DFT results

crystal & symmetry & functional & result \\
\hline
Ta₄NbCr & P4/mmm & r2SCAN & average volume per atom 17.0 Å³/atom \\
NiSc₃I₃ & P2₁/m & r2SCAN+rVV10 & free-carrier plasma frequency 0.63 eV; Fermi-surface rms average of vF 1.26 ×10⁵ m/s; ρ0λ product 177 ×10⁻¹⁶ Ω m²; smallest principal plasma frequency 0.37 eV; maximum plasma frequency 0.88 eV; resistivity × MFP along the best axis 106 ×10⁻¹⁶ Ω m² \\
BiSF & Pnma & r2SCAN+rVV10 & elastic constant C44 33.7 GPa; elastic constant C55 42.5 GPa; elastic constant C66 55.5 GPa \\
SrCr₅Se₈ & Cm & HSE06 & theoretical E_gap 0.00 eV \\
Cu₂AuCl₆ & C2/c & r2SCAN+U+rVV10 & D(EF) with spin-orbit interaction 0.61 per eV per atom \\
Nb₃Fe₈Ir & P3m1 & r2SCAN & average QTAIM atomic volume of Nb 14.3 Å3; average QTAIM atomic volume of Fe 12.2 Å3; average QTAIM atomic volume of Ir 20.0 Å3 \\
Zr2TaRh3 & Immm & r2SCAN & Fermi-level DOS projected onto Zr 4d orbitals (per eV per Zr atom) 0.40; Fermi-level DOS projected onto Ta 5d orbitals (per eV per Ta atom) 0.37; Fermi-level DOS projected onto Rh 4d orbitals (per eV per Rh atom) 0.24 \\
MoRh2Ir & Ama2 & r2SCAN & per-atom electron population of the occupied Mo(4d) states 5.1; band center ε_4d − EF of occupied Mo states -3.50 eV; per-atom electron population of the occupied Rh(4d) states 8.2; band center ε_4d − EF of occupied Rh states -3.48 eV; per-atom electron population of the occupied Ir(5d) states 7.8; band center ε_5d − EF of occupied Ir states -3.95 eV \\
γ-AgI & - & r2SCAN+rVV10 shifted to the HSE06 gap & direct absorption coefficient at 589 nm 0.00 per μm; photovoltaic efficiency limit of a 0.5 μm film from direct optical transitions 11.9 % \\
NpAmO₃ & Pnma & r2SCAN+U & E_form -3.34 eV per atom \\
Ca₃SnH₂ & Cmcm & r2SCAN & rate of change of the band gap with pressure -11.6 meV/GPa; theoretical ∂Eg/∂(ln V) 0.44 eV; theoretical dE_g^dir/d ln V 0.44 eV; B 37.6 GPa \\
Ba₂PdPoO₆ & Fm3̄m & r2SCAN & zz component of the Ba electric-field-gradient tensor in its principal axis system 0.00 ×10²¹ V/m²; zz component of the Pd electric-field-gradient tensor in its principal axis system 0.00 ×10²¹ V/m²; zz component of the Po electric-field-gradient tensor in its principal axis system 0.00 ×10²¹ V/m²; zz component of the O electric-field-gradient tensor in its principal axis system 14.6 ×10²¹ V/m²; quadrupole asymmetry parameter for oxygen 0.00; magnitude of CQ(O) 9.04 MHz \\
BaIn₂Bi & P4/mmm & r2SCAN+rVV10 & magnitude of CQ(In) 131 MHz; maximum indium nuclear quadrupole resonance (NQR) frequency 21.3 MHz; zz component of the Bi electric-field-gradient tensor in its principal axis system 57.9 ×10²¹ V/m²; quadrupole asymmetry parameter for bismuth 0.00; magnitude of CQ(Bi) 590 MHz; maximum bismuth nuclear quadrupole resonance (NQR) frequency 98.4 MHz \\
YAl & Cmcm & r2SCAN & per-atom electron population of the occupied Y(4d) states 1.9; band center ε_4d − EF of occupied Y states -1.31 eV; per-atom electron population of the occupied Al(3p) states 2.5; band center ε_3p − EF of occupied Al states -1.68 eV \\
LaPt₂Sn₂ & P2₁/m & r2SCAN & wavelength at the reflectance minimum 440 nm; R_min at the reflectivity dip 37 % \\
Ni₂IrPt & R3̄m & r2SCAN & average volume per atom 13.0 Å³/atom \\